Calculated properties

At the G0W0 from r²SCAN (with r²SCAN's spin-orbit coupling added) level, orthorhombic Cs₂P₂Se₆ (space group #71) shows a calculated direct bandgap Eg,dir (G0W0 with SOC) of 2.48 eV and a calculated minimum direct gap minus fundamental gap from G0W0 with spin-orbit coupling of 0.00 eV.
According to r²SCAN+D4, CdGa2Ge2Te2Cl2 (space group P-3m1) has an atomic volume of 27 A^3/atom.
According to r2SCAN meta-GGA, rhombohedral NbBiSr₂O₆ (space group #146) has an atomic volume of 16 A^3/atom.
At the DFT (PBEsol) level, rhombohedral YCaPo₂ (space group #166) shows a phonon-limited electrical resistivity at 300 K in the lowest-resistivity direction of 51.89 uOhm cm, an electrical resistivity anisotropy ratio (max/min) of 1.41, a resistivity due to phonon scattering at 77 K, calculated with Ziman's formula of 12.99 uOhm cm, a phonon-limited (1/ρ)(dρ/dT) at T = 300 K of 0.34 % per K, a τ_Drude(300 K) of 5.8 fs and a DFT-PBEsol intraband plasma frequency of 3.82 eV.
According to HSE06 hybrid DFT, orthorhombic Tl₂P₂S₆ (space group #71) has a calculated lowest direct bandgap of 2.66 eV.
According to r2SCAN meta-GGA, orthorhombic ZrScP (space group #62) has a total magnetic moment per atom of 0.0 μB/atom.
According to DFT (PBEsol), LiMgB (space group F-43m) has a heat of formation of 0.6 eV per atom.
According to r²SCAN+rVV10, tetragonal VKO₃ (space group #99) has a wavenumber of the softest optical phonon of -284 1/cm and a frequency of the highest optical mode at the Γ point (LO–TO splitting included) of 1002 1/cm.
At the r2SCAN meta-GGA level, trigonal Cd₂Rb₂Si₂O₇ (space group #162) shows a total magnetic moment per atom of 0.0 μB/atom.
At the r2SCAN meta-GGA level, Nb5Si3B (space group P63/mcm) shows a ρ(300 K) of 40 uOhm cm.
According to r2SCAN meta-GGA, hexagonal Be₃Cu₂Sr (space group #191) has a theoretical density of 4.71 g/cm^3, a cohesive energy per atom of 3.35 eV per atom and a density of states at the Fermi level of 0.327 per eV per atom.
At the r²SCAN, of the electrons alone level, NaNO3 (space group R3m) shows a RI of 1.507 and a Δn of 0.235. As measured, NaNO3 (calcite type, R-3c) has a size of the birefringence of 0.25 (single crystal, optically negative). As measured, NaNO3 (nitratine, R-3c) has a refractive index of 1.5 (at 589 nm, mean refractive index).